Calculated properties

HfZrO4 (HZO) [P2_1, monoclinic], substitutional Re impurity at the Hf site, chemically ordered alloy by DFT-HSE06 (remark: a further charge may be stable) → maximum stable charge state 3 e, lower end of the stable charge-state range -5 e
MgZnSe2 [P-4m2], Bi on Zn's site, an ordered alloy by DD-RSH-CAM (remark: a further charge may be stable) → maximum stable charge state 1 e, lower end of the stable charge-state range -1 e
magnesium aluminum oxide spinel [Fd-3m, cubic], Pt at an interstitial site by DD-RSH-CAM (remark: a lower state may be missing; a charge may not be stable; the carriers may be the host's own; a further charge may be stable; this method missed its lab check) → maximum stable charge state 5 e
Aurivillius-phase SBT [Cmc2_1, orthorhombic], substitutional Pt impurity at the Sr site by r²SCAN with HSE06 band edges (remark: a further charge may be stable) → maximum stable charge state 4 e, lower end of the stable charge-state range -2 e
orthorhombic antimony triselenide, substitutional S impurity at the Se site, 4c Wyckoff site, 3 Sb neighbors, mean distance 2.76 Å by DFT-HSE06 (remark: a charge may not be stable; a further charge may be stable) → maximum stable charge state 2 e, lower end of the stable charge-state range 0.00 e
Al3InAs4 [P-43m, cubic], substitutional Ge impurity at the In site, chemically ordered alloy by r²SCAN with HSE06 band edges (remark: a further charge may be stable; this method missed its lab check) → maximum stable charge state 1 e, lower end of the stable charge-state range 0.00 e
cubic La2O3 [Ia-3], interstitial Ar by r²SCAN with HSE06 band edges (remark: the carriers may be the host's own; a lower state may be missing; a charge may not be stable; the guest may have taken a host atom's site; a further charge may be stable) → maximum stable charge state 2 e
BiSbTe3 [P2/m, monoclinic], substitutional Ca impurity at the Bi site, chemically ordered alloy by DD-RSH-CAM (remark: this method missed its lab check) → maximum stable charge state 0.00 e, lower end of the stable charge-state range -1 e
3R-molybdenum disulphide, Ag at an interstitial site by DFT-HSE06 (remark: a lower state may be missing; this method missed its lab check) → maximum stable charge state 1 e, lower end of the stable charge-state range 0.00 e
Al7InN8 [Cm, monoclinic], Mn at an interstitial site, chemically ordered alloy by r²SCAN with HSE06 band edges (remark: a lower state may be missing; a further charge may be stable; a charge may not be stable) → maximum stable charge state 4 e
CuAu-ordered GaAlAs2 [P-4m2], Rh on Al's site, an ordered alloy by r²SCAN with HSE06 band edges (remark: a charge may not be stable) → maximum stable charge state 2 e, lower end of the stable charge-state range -2 e
GaAl7N8 [Cm], vanadium (V, which isn't a vacancy) on Ga's site, an ordered alloy by r²SCAN with HSE06 band edges (remark: this method missed its lab check) → maximum stable charge state 2 e, lower end of the stable charge-state range -1 e
zincblende aluminum arsenide, P at an interstitial site by r²SCAN with HSE06 band edges (remark: a lower state may be missing; the guest may have taken a host atom's site; a charge may not be stable; a further charge may be stable) → maximum stable charge state 3 e
cubic dysprosia, substitutional As impurity at the O site by r²SCAN with HSE06 band edges (remark: a charge may not be stable; the carriers may be the host's own; a further charge may be stable; this method missed its lab check) → maximum stable charge state 7 e
rhombohedral bismuth(III) telluride [R-3m, rhombohedral], substitutional Zn impurity at the Bi site by DFT-HSE06 (remark: this method missed its lab check) → maximum stable charge state 0.00 e, lower end of the stable charge-state range -1 e
stibnite Sb2S3 [Pnma], Cl on S's site, on the 4c site with 3 Sb neighbours at a mean 2.75 Å by DD-RSH-CAM (remark: this method missed its lab check) → maximum stable charge state 1 e, lower end of the stable charge-state range -1 e
cubic zinc sulphide, substitutional K impurity at the Zn site by DFT-HSE06 (remark: not checked against measurements) → maximum stable charge state 1 e, lower end of the stable charge-state range -1 e
luzonite-type AlGa3As4, Ti at an interstitial site, chemically ordered alloy by r²SCAN with HSE06 band edges (remark: a lower state may be missing; a further charge may be stable) → maximum stable charge state 2 e, lower end of the stable charge-state range 0.00 e
Zn3MgSe4 [P-43m, cubic], W at an interstitial site, chemically ordered alloy by DFT-HSE06 (remark: a lower state may be missing; this method missed its lab check) → maximum stable charge state 3 e, lower end of the stable charge-state range 0.00 e
ZnMgO2 [Pmc2_1, orthorhombic], substitutional Fe impurity at the Mg site, chemically ordered alloy by DD-RSH-CAM (remark: this method missed its lab check) → maximum stable charge state 1 e, lower end of the stable charge-state range 0.00 e
monoclinic hafnia [P2_1/c, monoclinic], substitutional Cu impurity at the Hf site by r²SCAN with HSE06 band edges (remark: a further charge may be stable; this method missed its lab check) → maximum stable charge state 2 e